DFT results

(101̄0)-oriented Zr₆ON surface in R32, top layer Zr₆ON, then Zr₆ON | DFT (r2SCAN) | outer atoms move out from slab middle (O): -0.14 Å | outer atoms move out from slab middle (N): -0.21 Å
(001)-oriented CsVO₅Se surface in P2₁, top layer O, then Se and Cs | DFT (r2SCAN) | outer atoms move out from slab middle (O): -0.24 Å
(100)-oriented AlBa₂S₄ surface in P1̄, top layer S, then AlS | r2SCAN+rVV10 | outer atoms move out from slab middle (S): -0.06 Å
(121)-oriented Zn₄Mg₄La₃ surface in Immm, top layer Mg, then Zn | DFT (r2SCAN) | outer atoms move out from slab middle (Mg): -0.10 Å